Calculated properties

Task: estimate the r²SCAN result for MgNi3S4 (P-43m) (+3% shear strain between [001] and [110]).
Answer: average distance from each atom to its closest neighbor 2.264 angstrom, smallest first-neighbour distance of magnesium 2.324 angstrom and maximum first-shell bond length around magnesium 2.584 angstrom

Q: What does r²SCAN give for Sn2GeSi (P3m1)?
A: The calculated VBM–CBM gap is 0.00 eV.

Task: estimate the r²SCAN result for CdO6Ta2 (No. 12).
Answer: avg. NN distance at the Cd site (6 neighbors) 2.341 angstrom

Q: What does HISS give for AsSb5Sr2 (No. 8)?
A: The directionally averaged hole effective mass (harmonic mean) is 0.316 mₑ and the formation energy referenced to the C2/m phases of SrSb3 and SrAs3 is 13.38 meV/atom.